{"formula": "AcFBrI", "case": "neutral I-on-Br antisite defect in a sheet, 36-atom host supercell", "xc": "DFT-HSE06", "z_max − z_min of the atomic positions [Å]": 4.594, "average displacement of first-nearest-neighbor atoms away from the defect site [Å]": -0.005, "maximum displacement of a host atom from its unrelaxed position [Å]": 0.032}
{"formula": "WMoSSe₃", "case": "neutral vacant Se site (site 1 of 3) in a sheet, 36-atom host supercell", "xc": "DFT-HSE06", "z_max − z_min of the atomic positions [Å]": 3.392, "average displacement of first-nearest-neighbor atoms away from the defect site [Å]": -0.032, "maximum displacement of a host atom from its unrelaxed position [Å]": 0.116}
{"formula": "LaOAt", "case": "neutral vacant O site in a sheet, 24-atom host supercell", "xc": "DFT-r2SCAN", "z_max − z_min of the atomic positions [Å]": 6.413, "average displacement of first-nearest-neighbor atoms away from the defect site [Å]": 0.060, "maximum displacement of a host atom from its unrelaxed position [Å]": 0.060}
{"formula": "ScBiSb₂Se₆", "case": "neutral vacant Sb site (6-fold site) in a sheet, 20-atom host supercell", "xc": "DFT-r2SCAN", "z_max − z_min of the atomic positions [Å]": 6.590, "average displacement of first-nearest-neighbor atoms away from the defect site [Å]": -0.045, "maximum displacement of a host atom from its unrelaxed position [Å]": 0.275}
{"formula": "Ga4Te2SeS", "case": "neutral Ga vacancy (site 5 of 8) in a sheet, 32-atom cell", "xc": "DFT-r2SCAN", "z_max − z_min of the atomic positions [Å]": 5.461, "average displacement of first-nearest-neighbor atoms away from the defect site [Å]": -0.245, "maximum displacement of a host atom from its unrelaxed position [Å]": 1.285}
{"formula": "GeTe (germanium telluride)", "case": "Te-site Se in a sheet, Se doping level: 25%", "xc": "DFT-HSE06", "z_max − z_min of the atomic positions [Å]": 1.565, "⟨d⟩ from the doped site to its 3 NNs [Å]": 2.558, "change in the in-plane area per atom [%]": -3.389}
{"formula": "Ca₂MnI₆", "case": "neutral Mn-on-Ca antisite defect in a sheet, 36-atom host supercell", "xc": "DFT-r2SCAN", "z_max − z_min of the atomic positions [Å]": 3.437, "average displacement of first-nearest-neighbor atoms away from the defect site [Å]": -0.180, "maximum displacement of a host atom from its unrelaxed position [Å]": 0.187}
{"formula": "NiTa₂S₆", "case": "neutral vacant S site (next to 1 Ni) in a sheet, 27-atom host supercell", "xc": "DFT-r2SCAN", "z_max − z_min of the atomic positions [Å]": 3.662, "maximum displacement of a host atom from its unrelaxed position [Å]": 0.505}
{"formula": "HfTiSnS₆", "case": "neutral Ti-on-Hf antisite defect in a sheet, 36-atom host supercell", "xc": "DFT-PBEsol", "z_max − z_min of the atomic positions [Å]": 2.905, "average displacement of first-nearest-neighbor atoms away from the defect site [Å]": -0.095, "maximum displacement of a host atom from its unrelaxed position [Å]": 0.114}
{"formula": "Zr2TaS6", "case": "neutral Zr vacancy in a sheet, 27-atom cell", "xc": "DFT-r2SCAN", "z_max − z_min of the atomic positions [Å]": 3.010, "average displacement of first-nearest-neighbor atoms away from the defect site [Å]": 0.030, "maximum displacement of a host atom from its unrelaxed position [Å]": 0.237}
{"formula": "CoTeI", "case": "neutral I vacancy in a sheet, 36-atom cell", "xc": "DFT-PBEsol", "z_max − z_min of the atomic positions [Å]": 2.934, "average displacement of first-nearest-neighbor atoms away from the defect site [Å]": 0.096, "maximum displacement of a host atom from its unrelaxed position [Å]": 0.113}
{"formula": "InGaSTe", "case": "neutral Te-on-S antisite defect in a sheet, 36-atom host supercell", "xc": "DFT-HSE06", "z_max − z_min of the atomic positions [Å]": 5.485, "average displacement of first-nearest-neighbor atoms away from the defect site [Å]": 0.055, "maximum displacement of a host atom from its unrelaxed position [Å]": 0.079}
{"formula": "InSe2", "case": "neutral In vacancy in a sheet, 24-atom cell", "xc": "DFT-r2SCAN", "z_max − z_min of the atomic positions [Å]": 8.138, "average displacement of first-nearest-neighbor atoms away from the defect site [Å]": -0.339, "maximum displacement of a host atom from its unrelaxed position [Å]": 0.672}
{"formula": "W₂SeTe₃", "case": "neutral vacant W site (next to 2 Se, 4 Te and 2 W) in a sheet, 36-atom host supercell", "xc": "DFT-r2SCAN", "z_max − z_min of the atomic positions [Å]": 3.955, "average displacement of first-nearest-neighbor atoms away from the defect site [Å]": -0.002, "maximum displacement of a host atom from its unrelaxed position [Å]": 0.401}
{"formula": "CoSb₂O₃Br₂", "case": "Sb-site Pb in a sheet, Pb doping level: 12.5%", "xc": "DFT-r2SCAN", "remark": "not the ground state", "z_max − z_min of the atomic positions [Å]": 6.066, "⟨d⟩ from the doped site to its 3 NNs [Å]": 2.366, "change in the in-plane area per atom [%]": 0.328}
{"formula": "Ge₂PtS₂Te₂", "case": "neutral vacant Pt site in a sheet, 35-atom host supercell", "xc": "DFT-r2SCAN", "z_max − z_min of the atomic positions [Å]": 6.171, "average displacement of first-nearest-neighbor atoms away from the defect site [Å]": -0.259, "maximum displacement of a host atom from its unrelaxed position [Å]": 0.546}